Computed values

Task: estimate the HSE06 result for Bi2O3 (P-1).
Answer: theoretical band gap 2.86 eV
Experiment gives Bi2O3 (phase not stated) a band gap of 2.8 eV (300 K, direct).

Task: estimate the r2SCAN result for LiIrAl₂ (Fm-3m).
Answer: magnetic moment 0.00 μB/atom

Task: estimate the HSE06 result for CsBa₂La₄Al₃Ti₂Ta₂O₂₂ (Cmcm).
Answer: theoretical least direct gap 3.45 eV

Q: What does r²SCAN+rVV10 give for rooseveltite (bismuth arsenate)?
A: The density is 7.26 g/cm³, the energy above competing phases is 10 meV/atom and the cohesive energy is 4.33 eV/atom.
When it is measured, the density is 7.14 g/cm³ (monoclinic, 298 K).

Task: estimate the r²SCAN+rVV10 result for the (110) facet of HgCd₂Se₂S (Cmc2₁).
Answer: semilocal electron affinity 5.16 eV and semilocal ionisation energy 5.82 eV

Q: What does r2SCAN give for LiAgZn₄Al₂O₈ (Pc)?
A: The magnetic moment is 0.00 μB/atom.

Q: What does r2SCAN give for BaCuSb (P63/mmc)?
A: The magnetic moment is 0.00 μB/atom.

Q: What does r2SCAN give for the (0001) facet of Ti₉Cd₂Tl₂Al₂C₅ (P-6m2) (remark: on (0001), next to Cd)?
A: The barrier to splitting gaseous H2 in r2SCAN is 1.24 eV, the energy of H2's fragments side by side in r2SCAN is 0.53 eV and the transition-state energy for splitting H2 in r2SCAN is 1.24 eV.

Q: What does r2SCAN give for the (130) surface of K2PdSb2 (Cmcm) (remark: may be polar)?
A: The surface energy is 0.35 J/m2.

Task: estimate the r2SCAN result for La₂Pd₂S (P-3m1).
Answer: formation energy -1.22 eV/atom

Q: What does r2SCAN give for KNbO₂ (P6₃/mmc)?
A: The bulk modulus is 149 GPa.

Q: What does HSE06 (on a learned potential's structures, which DFT didn't relax again where its forces were small, with any size correction from that potential's own relaxations, and in HSE06's lattice) give for trirutile manganese antimonate (ion: Cu, by: interstitial, directions: 1)?
A: The migration barrier for interstitial Cu along the easiest path, by HSE06 is 1.14 eV.

Task: estimate the r2SCAN result for LuWN₃ (Pbcn).
Answer: binding energy of a hydrogen-like donor 116.6 meV, orbital radius of a hydrogen-like donor 4.3 Å and static permittivity that screens a point charge 14.8

Task: estimate the r²SCAN+rVV10 result for Tm12SbTe20 (P2/m).
Answer: formation energy -1.45 eV/atom

Q: What does r2SCAN give for MgGa₃SnP₅ (C222₁)?
A: The shear modulus is 43 GPa and the Young's modulus is 109 GPa.

Q: What does r2SCAN give for the (100) facet of Li₄NiSn₄O₁₂ (Pc)?
A: The adsorption energy of H on an anion is -2.53 eV.

Q: What does r2SCAN give for the (02-21) facet of Zr₂TaRe₃ (R-3m)?
A: The surface energy is 3.01 J/m2.

Task: estimate the r2SCAN result for ThRu3 (Cmcm).
Answer: formation energy -0.14 eV/atom

Task: estimate the r²SCAN+rVV10 result for GeNb₂Te₄ (P2₁/c).
Answer: volume 26.7 Å³/atom

Q: What does r2SCAN give for Cu₂Ta₂W₂O₁₁Te₂ (I4/mmm)?
A: The density is 6.63 g/cm³, the energy above competing phases is 113 meV/atom, the cohesive energy is 5.99 eV/atom and the states at Fermi level is 0.18 per eV per atom.

Q: What does r2SCAN give for Fe₅Ni₄ (C2/m)?
A: The formation energy is -0.02 eV/atom.

Task: estimate the HSE06+D3 result for Cs₂Sn₂Te₅ (I-42m).
Answer: volume 45.4 Å³/atom

Q: What does r2SCAN give for the (112) facet of Re₂Si₃ (I4/mmm)?
A: The work function is 5.08 eV.

Task: estimate the r²SCAN+D4 result for SiTe2 (P63mc).
Answer: barrier to sliding 1.20 meV/Å² and barrier to sliding, at the harder gap if there are two 1.20 meV/Å²